DFT results

Crystal; Space group; System; Functional; Result
SnCoLa3; Pm-3m; +0.8% biaxial strain in the (111) plane; DFT-HSE06; computed energy band gap 0.00 eV
Ba2STe; R3m; -; PET-OMat-S (machine-learned potential); mean atomic volume 38.8 Å³/atom